First-principles data

B at the Σ9 (221)[11̄0] symmetric tilt grain boundary in bcc W, solute coverage of 1.11 nm⁻²; RPBE (remark: the same calculation in r2SCAN missed its lab check); ΔE_seg of the lowest-energy segregation site vs. the most stable bulk W site (negative = favourable) -3.22 eV